First-principles data

When ZnGeCSe (space group I212121) (at 20 GPa) is calculated with DFT (PBEsol), the distance from Ge to its farthest first-shell neighbor is 1.875 Å and the volume change is -13.37 %. We ran DFT (PBE) on Rb₂NiF₆ (rubidium hexafluoronickelate(IV)) (space group Fm3̄m) (remark: without LO-TO splitting) and found that its highest-frequency Γ mode without LO–TO splitting is 599 cm-1. We ran DFT (PBEsol) on tetragonal scheelite BVO (ε = +1.5% along [110], all other strain components zero) and found that its calculated band gap Eg is 2.08 eV. When NiAs-type AlP (space group P63/mmc) (at 2 GPa, started as NiAs type) is calculated with rev-vdW-DF2, the calculated density is 3.024 g/cc, the average nearest-neighbour interatomic distance is 2.515 Å and the d_min(Al–any atom) is 2.515 Å. Measurements on AlP (zincblende, F-43m) at ambient pressure find a density of 2.424 g/cm³ (calculated from crystal structure). When InB2N3 (space group Cmc21) (+1.5% biaxial strain in the (100) plane) is calculated with PBE0@PBE, the calculated direct gap Eg,dir is 2.348 eV. When GeSi₃ (space group P2/m) (-1% [100] uniaxial strain) is calculated with PET-OMAD-S (machine-learned potential), the volume is 20.5 A^3/atom. We ran DFT (r2SCAN) on L10 CuNi (space group P4/mmm) (+4.5% (100) biaxial strain) (remark: doubtful) and found that its electronic DOS in a window of about ±0.2 eV centered on the Fermi energy is 1.057 states/eV per atom. We ran SevenNet-0 (machine-learned potential) on Ni5Au3 (space group I4/mmm) (remark: without LO-TO splitting) and found that its highest-frequency Γ mode without LO–TO splitting is 219 cm-1. When Na₂NbO₆Ta (space group R3̄) is calculated with DFT (PBEsol) (remark: doubtful), the CBM effective mass is 0.47 m0. When Co₄MgO₅ (space group I4̄) is calculated with MACE-MPA-0 (machine-learned potential), the volume is 12.2 A^3/atom. When YSc2In2N5 (space group R3m) (-0.75% uniaxial strain along [11-20]) is calculated with DFT (PBE) (remark: doubtful), the CBM effective mass is 0.55 m0. When Zr3TiO6Se2 (space group Pm) is calculated with SCAN (remark: doubtful: it includes the strain energy of another functional's geometry), the heat of formation is -3.01 eV/atom.